First-principles data

Task: estimate the DFT-r2SCAN result for Ti5Ge (space group P21/m).
Answer: average volume per atom 17 A^3/atom

Q: What does r2SCAN+rVV10 give for CrSn3P4 (space group P2/c)?
A: The average volume per atom is 22 A^3/atom.

Task: estimate the DFT-r2SCAN result for MnCoBe<sub>4</sub> (space group P6<sub>3</sub>mc, No. 186).
Answer: average volume per atom 9 A^3/atom

Q: What does DFT-r2SCAN give for W4Fe2Ge (space group I4/mmm) (no spin)?
A: The average volume per atom is 14 A^3/atom.